When zinc-blende BeTe (face: (1 0 0)) is calculated with r2SCAN+rVV10, the share of the equilibrium shape on {100} is 0.0 %.
We ran LDA on cubic HgTe (face: (1 0 0)) and found that its share of the equilibrium shape on {100} is 26 %.